First-principles data

| crystal | case | method | remark | result |
|---|---|---|---|---|
| a Ga vacancy near the interface of SiO2 on GaN(1-100) | 6.2 Å into the GaN from interface 2, at a site bonded to 4 N | r²SCAN | one site in one model; the defect moves or rebonds away from this site; a broken-symmetry spin state; the same calculation in HSE06 missed its lab check | effective Hubbard correlation energy U of the defect at charge +2 0.05 eV; effective Hubbard correlation energy U of the defect at charge +1 -0.03 eV |
| amorphous InGaZnO4 of low density (5.53 g/cm³) | random O atom, defect-free | LAK with a full core hole on r2SCAN geometries | such values missed their lab check; a learned potential made the glass | site-averaged oxygen K-edge X-ray absorption onset for the 4 atoms bound to 1 gallium and 3 zinc (taken at 0.25 Mb after 1 eV broadening and calibration to the experimental peak of ZnO) 531.98 eV; photon energy at which the O K-edge absorption cross-section rises to 0.25 Mb (mean of the 5 sites where the absorber is bonded to 2 In, 1 Ga and 1 Zn, 1 eV broadening, calibrated on the experimental ZnO peak) 532.00 eV; site-averaged oxygen K-edge X-ray absorption onset for the 5 atoms bound to 2 indium and 2 zinc (taken at 0.25 Mb after 1 eV broadening and calibration to the experimental peak of ZnO) 531.63 eV; mean O K-edge absorption onset over the 4 sites bonded to 4 In (cross-section threshold 0.25 Mb, 1 eV broadening, calibrated to the measured ZnO peak) 531.66 eV; site-averaged oxygen K-edge X-ray absorption onset for the 6 atoms bound to 1 indium and 2 gallium (taken at 0.25 Mb after 1 eV broadening and calibration to the experimental peak of ZnO) 532.37 eV |
| Lu substituting for Hf at the 180° domain wall on (010) in ferroelectric orthorhombic (Pca2_1) Hf$_{0.5}$Zr$_{0.5}$O$_2$ | Pbca-like DW, reversed tetragonal mode, in-register polar layers, c-layered cations, q = -1, defect at nonpolar parent position (0, 0, 0), A$_{DW}$ = 53 Å² per defect, DW motion via the through-cation-plane O path | HSE06 on r2SCAN+rVV10 geometries | not checked against measurements; uncorrected for its images' field, which can attract the wall | ΔE‡ of the domain-wall step through the defect, easier direction 0.966 eV; barrier to the wall stepping through the defect in the less favourable direction 0.983 eV; ΔE$_{barrier}$ for the DW to pass the defect, overall, easier direction 0.966 eV; overall energy barrier for the domain wall to pass the defect, harder direction 0.983 eV |
| α-cristobalite SiO$_2$(101) with a single-silanol density of 4.9 nm⁻² | band of the bend of OH bonded to Si (mixed with the Si-O stretch of OH bonded to Si; motion of the slab's own bonds; the 3rd highest in wavenumber of 3 such; one mode per cell) at the reacting site before the step Mg-O-H* + HfCl4 → Mg-O-HfCl3* + HCl (earlier: MgCp2 binds at O-H and loses Cp as CpH, then H2O replaces the grafted group's Cp with OH, releasing CpH), in-plane cell area of 1.6 nm² | rev-vdW-DF2 | such values missed their lab check in r2SCAN+rVV10; other bonds also changed, which the equation doesn't show | harmonic vibrational wavenumber ν̃ 938 cm-1 |